DFT results

WCrO6 (P4/mmm), on the lattice of WMoO6 by GGA-PBE => average distance from each atom to its closest neighbor 1.898 angstrom, average Cr-site bond length (6 nearest neighbors) 1.899 angstrom